First-principles data

Compound  Space group  Case  Theory  Remark  O 1s binding energy shift with respect to the corresponding site in the pristine bulk [eV]  O 1s binding energy minus its site-averaged value in the defect-free lattice [eV]
ordered Hf0.5Zr0.5O2  Pc  Al(Hf)–Ti(Hf), polar orthorhombic phase, Hf and Zr in alternate (001) planes, charge -1, atom: O with 1 Al at 2.01 Å, 2 Zr at 2.14 to 2.30 Å and 1 Ti at 2.26 Å, 2.0 Å from the defect  PBEsol ΔSCF on r2SCAN geometries  such values missed their lab check  -0.57  -0.35